Computed values

HfSn3S6 (R3m) / r²SCAN+rVV10 / total magnetic moment per atom 0.00 μB per atom
Ni2TeS3 (P21) / r²SCAN+rVV10 / total magnetic moment per atom 0.01 μB per atom